First-principles data

CsYMgSe$_{3}$ (Cmcm, no. 63) by r²SCAN+rVV10 -> net magnetic moment 0.00 μB per atom
HfPt$_{3}$Ag$_{2}$ (P4mm, no. 99) by r2SCAN meta-GGA -> net magnetic moment 0.00 μB per atom